First-principles data

| compound | symmetry | system | theory | remark | result |
|---|---|---|---|---|---|
| the Si adatom on Si-terminated C11b MoSi2(112) | - | top atoms shifted to the lowest form found in the cut's own cell | PBEsol + transition-state theory with r2SCAN vibrations | the same calculation in r2SCAN missed its lab check on pure metals' adatoms; a lower path may exist; may depend on the cell's size; this form of the face wouldn't be stable in equilibrium | log10 of the single-defect diffusivity in the [11-1] direction in cm² s⁻¹ at 300 °C -9.8 |
| Cl2 adsorbed on OH/H2O-terminated GaN(0001), 3 OH and 1 H2O per 4 top Ga atoms | - | molecular adsorbate, areal density 0.95 nm⁻² | rev-vdW-DF2//r2SCAN+rVV10 | not checked against measurements; the slab has an unscreened polarization field; the surface is metastable, as it has a lower form | adsorption energy E_ads (negative = exothermic) -0.42 eV |
| β-Si3N4(0001) with 6.0 NH2 and 6.0 NH per nm² | - | N atom (in C8H21N3Ta; bonded to C and Ta) of the adsorbed product of the step N-Ta(NtBu)(NEt2)2* + NH3 → N-Ta(NtBu)(NH2)(NEt2)* + HNEt2 (earlier: Ta(NtBu)(NEt2)3 binds at N-H and loses NEt2 as HNEt2), coverage 0.67 per nm² | HSE06 ΔSCF on r2SCAN+rVV10 geometries | not checked against measurements; the product may have lower forms | core-level N 1s binding-energy shift (relative to N bonded to C and Ta in gaseous Ta(NtBu)(NEt2)3) -0.69 eV |
| Ge–Si bond-breaking reaction in the etching of SiGe by aqueous HF2⁻ with NH4⁺, modeled by the GeH(SiH3)2-SiH3 cluster | - | adduct-free direct pathway, 1 M etchant as a preformed complex, 3 added explicit waters | PBE0-D3(BJ)/SMD//B3LYP-D4 | this method missed its lab check | G(reactant complex) − G(separated reactants) at 25 °C 25.4 kJ/mol; G(TS) − G(separated reactants) at 25 °C for forming Ge-F, breaking Ge-Si and transferring H 180.0 kJ/mol; Gibbs free energy change from the separated reactants to the product complex at 25 °C 47.3 kJ/mol |
| a-In–Ga–Zn–O with cation ratio In:Ga:Zn = 1:2:1 | - | Ga atom (bonded to 4 O; 3.07 Å from the defect) at an O vacancy holding one H (charge -1; as H on metal; the missing O was bonded to 1 In, 1 Ga and 1 Zn; nearest metals In at 1.6 Å, Zn at 1.9 Å, Ga at 2.1 Å, Ga at 3.1 Å and Ga at 3.3 Å) | r²SCAN | such values missed their lab check; a learned potential made the glass; it may ionize in a larger cell; metals trap two of the electrons, and in HSE06 such forms are almost never as stable as charge +1; includes a lasting rearrangement of the glass; the sign means little, as η is near 1 | quadrupole interaction constant C_Q of the ⁷¹Ga nucleus -19.9 MHz; ηQ 0.91 |
| the aqueous cleavage of the Si-N bond of Si(NHSiH3)F2-NHSiH3 (a cluster model of silicon nitride) by F⁻ with NH4⁺ | - | 3 further explicit waters, etchant at 1 mol/L, its parts already together, a second alternative to the lowest path found, associative path | ωB97M-V/SMD//B3LYP-D4 | this method missed its lab check; ωB97M-V's Si-N barriers are far below those from measured etch rates | Gibbs free energy barrier at 25 °C (largest rise from the reactants or any preceding minimum) 58.3 kJ/mol |
| GaAl7N8 | Cm | K on Al's site, an ordered alloy, on the 2a site with 4 N neighbours at a mean 1.90 Å | r2SCAN with HSE06 band edges + a polaron self-interaction correction | a lower state may be missing | zero-phonon energy for electron capture at a centre of charge -1 2.62 eV; dFC (electron capture, initial charge state -1) 0.73 eV; average phonon energy ⟨ħω⟩ for electron trapping at a defect of charge -1 71 meV; lower limit of the Huang-Rhys parameter for electron capture at q = -1 10.3; classical barrier height Eb for radiationless electron capture at defect charge -1 1.21 eV; FWHM at 300 K of the luminescence from electron capture by a centre of charge -1 0.57 eV |
| Si–Co–Si-terminated CoSi2(111) dosed from the pristine state to 8.2 adsorbed Br per nm² | - | periodic surface cell, 1.10 nm² in area | r2SCAN+rVV10 | from a provisional projection | ⟨ICOHP⟩ of intact Si–Co back bonds, before modification, surface Si sites taking up 1 added Br -2.43 eV; post-modification mean ICOHP of surviving back bonds to Co at surface Si bonded to 1 added Br -1.72 eV |
| loss of neutral ZrCl3 on electron ionization of gaseous ZrCl3(NiPr2) to leave a rearranged NiPr2⁺ cation and 2 free electrons | - | - | PBE0-D3(BJ)//ωB97X-D3(BJ) | not checked against measurements | thermochemical onset at 0 K 8.52 eV |
| amorphous GaZnO_x (Ga/Zn = 2/1) | - | O atom (neighbours Ga at 1.89 Å (which has 4 O), Zn at 1.91 Å (3 O), Ga at 2.03 Å (3 O); 2.69 Å from the defect) at an O vacancy (charge 0; the missing O was bonded to 2 Ga and 1 Zn; nearest metals Ga at 1.5 Å, Ga at 1.7 Å, Zn at 2.6 Å, Zn at 3.2 Å and Ga at 3.6 Å), broadening = 1 eV, energy calibrated to expt. ZnO peak | r2SCAN with half a core hole | such values missed their lab check; a learned potential made the glass | O K-edge absorption onset at a cross section of 0.25 Mb 532.06 eV; O K-edge XAS centroid (528–548 eV) 538.64 eV; E_peak (O K-edge XAS, peak 1 of 3) 533.5 eV; O K-edge absorption peak energy (2nd of 3 peaks) 537.6 eV; hν at O K-edge XAS peak 3 of 3 541.9 eV |
| reaction Ru(tmm)(CO)3* → Ru(CO)3* + tmm* on Al-terminated RuAl(100) precovered with 3.1 CH3CH(CH2)CH3 per nm² | - | 1.61 nm² cell, tmm: trimethylenemethane | RPBE//rev-vdW-DF2 | only an estimate, as no saddle converged | transition-state energy referenced to the vapor-phase reactant 4.61 eV |
| non-crystalline HfO2 on top of a single MoS2 monolayer | - | Mo atom (bonded to 5 S at 2.36 to 2.40 Å and 1 Cl at 2.81 Å; bonded to the added Cl; 3.0 Å into the monolayer MoS2 from the other interface) at Cl on S's site with added H (charge 0; spin moment 2 μB; 0.5 Å into the monolayer MoS2 from the interface) in a stack | HSE06 on HSE06+D3(BJ) geometries | one small model of the interface | ground-state Mo partial charge from intrinsic atomic orbitals 0.43 e |
| C dangling-bond defect with three C back-bonds near the SiO2/diamond(111) interface | - | 0.9 Å into the diamond from interface 2 | HSE06 | one site in one model; this method failed its lab check on Si and SiC | transition level above valence band of diamond (+1/0) 0.00 eV; transition level above valence band of diamond (0/-1) 3.20 eV |
| amorphous In-Ga oxide (In:Ga = 2:1) | - | O atom (bonded to 2 In and 1 Ga; 3.02 Å from the defect) at an O vacancy (charge 0; the missing O was bonded to 2 In and 2 Ga; nearest metals In at 1.7 Å, Ga at 1.7 Å, In at 2.1 Å, Ga at 2.9 Å and Ga at 3.6 Å) | r²SCAN | not checked against measurements; a learned potential made the glass; includes a lasting rearrangement of the glass; with the core hole its sign may differ | initial-state O 1s core-level binding energy shift relative to the O average in the defect-free film -0.29 eV; O 1s BE shift (initial state only, same atom, defective minus pristine) -0.10 eV |
| SiH2Cl2 adsorbed on Ru/Si-terminated CsCl-type RuSi(110) precovered with 6.2 CO per nm² | - | slab area 0.97 × 10⁻¹⁴ cm² per cell | optB88-vdW//rev-vdW-DF2 | the same calculation in rev-vdW-DF2 missed its lab check on clean surfaces; an adsorbed state may be short-lived; it may split as it lands | change in adsorption energy relative to the clean surface (positive = weaker binding) 0.52 eV |
| reaction Ir(EtCp)(chd)* → Ir(chd)* + (EtCp)* on Ir(111) precovered with 3.7 NH per nm² | - | 1.61 nm² cell, chd: 1,3-cyclohexadiene | harmonic transition-state theory on r2SCAN+rVV10//rev-vdW-DF2 | the same calculation in rev-vdW-DF2 missed its lab check on clean surfaces' barriers; the layer has a lower arrangement that the search missed; the search may have missed a lower arrangement of the layer; any barrier to entering the layer is left out; DFT didn't follow the whole path; the saddle is mainly another motion than the bond's breaking; may be too fast, as any rise to the separated fragments isn't counted | log10(sr) at 300 °C, with sr the reactive sticking coefficient without blocking by the layer -2.7 |
| the aqueous oxidation of the Ge-H bond of GeH3-H by peracetic acid with HF | - | 3 further explicit waters, etchant at 1 mol/L, its parts already together, one-step oxidation | PBE0-D3(BJ)/SMD//B3LYP-D4 | this method missed its lab check; the change with temperature is unreliable; B3LYP-D4 and ωB97M-V disagree, so the saddle may be misplaced; ωB97M-V's barriers for Ge and SiGe are far above those from measured etch rates | common logarithm of the transition-state theory (TST) rate per bond per second with 1 molar pre-associated etchant at 80 °C -3.7 |
| α-cristobalite SiO2(101) surface with 4.9 single silanol groups/nm² | - | reaction O-AlEt2* + H2O2 → O-AlEt(OOH)* + C2H6 (co-reactant's ligand exchange; following O-H* + AlEt3 → O-AlEt2* + C2H6; the grafted Al is bonded to one O and one OH of the surface), simulation box cross-sectional area: 1.63 nm2 | transition-state theory on rev-vdW-DF2//r2SCAN+rVV10 | r2SCAN+rVV10 missed its lab check on barriers | log10 reaction rate (s⁻¹ per free site, from the gas, 1 Torr, 100 °C) 4.3; log10 reaction rate (s⁻¹ per free site, from the gas, 1 Torr, 200 °C) 3.4; log10 reaction rate (s⁻¹ per free site, from the gas, 1 Torr, 300 °C) 2.9; log10 reaction rate (s⁻¹ per free site, from the gas, 1 Torr, 400 °C) 2.5; log10 of the first-order rate constant in s⁻¹ for barrier crossing from the adsorbed state at 100 °C 5.6; log10 of the first-order rate constant in s⁻¹ for barrier crossing from the adsorbed state at 200 °C 7.1 |
| CoCl adsorbed on (100)-oriented CoSi with Co/Si termination after predeposition of 13.7 Si atoms/nm² | - | slab area 1.17 × 10⁻¹⁴ cm² per cell | rev-vdW-DF2 | the surface itself rearranges; the layer rearranges into a higher form than its reference, and a lower one may exist | net adsorbate charge (Bader partitioning of the electron density) -1.23 e; work-function difference between the surface with and without the adsorbate 0.13 eV; highest unscaled harmonic adsorbate frequency ω_max 272 1/cm |
| second intermediate in the aqueous cleavage of the Si-H bond of SiH(NH2)2-H (a cluster model of hydrogen-rich nitride or polysilazane) by OH⁻ | - | 3 further explicit waters, etchant at 1 mol/L, associative path; at this point: with the bond broken and a new group on the center | B3LYP-D4/C-PCM | - | distance between the central Si and the leaving H 3.564 Å; Si–O bond distance (new bond) 1.639 Å; angle of the new bond relative to the bond to the leaving group 37 degrees |
| amorphous GaZnO_x (Ga/Zn = 1/1) | - | O atom (bonded to 3 Zn at 1.89 to 1.91 Å), non-defective cell, melt-quench realization 3 | LAK on r2SCAN geometries | such values missed their lab check; a learned potential made the glass | oxygen-17 quadrupolar coupling C_Q 4.77 MHz |
| ZrSiO4 | I41/amd | F on O's site next to P on Si's site, charge -1, spin 1/2, about C1 symmetry, nucleus: O with 1 Si at 1.62 Å and 2 Zr at 2.21 to 2.24 Å, 5.65 Å from the atom with the most spin | HSE06 | this charge is never the stable one | ¹⁷O A_iso -7.51 MHz; axial component of the ¹⁷O hyperfine tensor, (A∥ − A_iso)/2 -0.54 MHz; Voronoi atomic spin population ρ 0.009 electrons; s contribution to the site's PAW-sphere spin magnetisation 0.001 electrons; local p-channel spin population (PAW-sphere projection) 0.001 electrons |
| bilayer of GaSe-type Ga2SSe (S-Ga-Ga-Se from the bottom) on HfS2 in AbC AbbA stacking | - | sites labeled bottom to top, uppercase for anions and lowercase for cations, strained to the same lattice parameter | LDA | not checked against measurements | valence band edge Ev relative to the vacuum above the top surface -5.953 eV; CBM vs. vacuum (top surface) -5.198 eV |
| V_Si near the interface of HfO2-capped SiO2 on Si(110) | - | interface 1 (upper (110) face of Si, against SiO2), 6.5 Å into the Si, site coordinated by 4 Si, EF at VBM of Si, Si reference | HSE06 | one site in one model; a nearby site is lower; a lower state of another sort isn't counted; a broken-symmetry spin state; not checked against measurements | formation energy, charge state 0 3.62 eV |
| NiCl2 adsorbed on the mixed nickel/silicon-terminated (111) face of NiSi already covered with 2.6 hydrogen atoms per square nanometer | - | slab area 1.16 × 10⁻¹⁴ cm² per cell | RPBE//rev-vdW-DF2 | the same calculation in rev-vdW-DF2 missed its lab check on clean surfaces; the layer rearranges into a higher form than its reference, and a lower one may exist; it may split as it lands | E_ads (negative if bound) -2.73 eV; change in adsorption energy relative to the clean surface (positive = weaker binding) 0.22 eV |
| wurtzite GaN with In on 16.7% of the cation sites | - | (0001) film at +2% biaxial strain, one quasi-random Ga40In8N48 cell, lowest unconstrained path found for polarization reversal in 48 formula units | r²SCAN | not checked against measurements | ferroelectric switching barrier 101.6 meV per formula unit |
| bare w-ZnO(10-10) | - | Si atom (in SiH3; bonded to 3 H, and to O of the surface) of reacted SiH4 (split into SiH3 (on O) and H (on Zn)), adsorbed at a surface density of 0.75 × 10¹⁴ per cm² | r2SCAN ΔSCF on r2SCAN+rVV10 geometries | not checked against measurements; other products may be lower | Si 2p3/2 binding energy shift relative to Si bonded to 4 H in gas-phase SiH4 -0.40 eV; initial-state term of ΔEB(Si 2p3/2) relative to Si attached to 4 H in SiH4 gas 1.33 eV; screening term in ΔEB(Si 2p3/2) relative to Si bound to 4 H in SiH4(g) -1.73 eV |
| CoCp(CO)2 adsorbed on Si(111), with one CH3 on each top Si atom | - | molecular adsorbate, areal density 0.87 nm⁻² | ωB97M-V//r2SCAN+rVV10 | not checked against measurements | adsorption energy E_ads (negative = exothermic) -0.47 eV |
| V_Ga near the interface of pseudomorphic Al0.25Ga0.75N on GaN(0001) | - | 1.6 Å into Al0.25Ga0.75N from interface 1, Ga-face (0001) GaN against Al0.25Ga0.75N, site bonded to 4 N | r²SCAN | one site in one model; one charge is only metastable; the defect moves or rebonds away from this site; a broken-symmetry spin state; the same calculation in HSE06 missed its lab check | ε(+2/+1) − E_VBM, GaN -0.10 eV |
| 2H-MoSe2 | - | Ca-on-Mo substitution | HSE06 | - | zero-phonon energy for hole capture at a centre of charge -2 0.96 eV; E_rel (h⁺ capture at q = -2) 0.03 eV; emission peak energy for radiative hole capture in charge state -2 0.94 eV; emission bandwidth at 300 K for hole capture by a center of charge -2 0.09 eV |
| monoclinic Ga2O3 | - | complex formed by a S-on-O substitution and an O monovacancy, on O bonded to 3 Ga at 1.91 Å on average and O bonded to 4 Ga at 2.01 Å on average, magnetization 1 μB per cell at charge +3 and 0 μB per cell at charge +2 | r²SCAN | one charge is never the lowest (negative U); the same atoms are lower as another defect; the pair isn't bound at some charges; one charge would lose its carrier to a band; this method missed its lab check | charge-state transition level (3+/2+) referenced to the VBM -0.27 eV; charge-state transition level (3+/2+) under the CBM 3.30 eV |
| clean GaP(110) surface | - | etch step PF3(g) → F (on 1 Ga) + PF2 (on 1 P) (PF3 breaking its P-F bond), periodic surface cell, 1.25 nm² in area | r2SCAN+rVV10 | not checked against measurements | E_ads before reaction (negative = bound) -0.57 eV; energy of the product relative to the separated reactants -0.38 eV |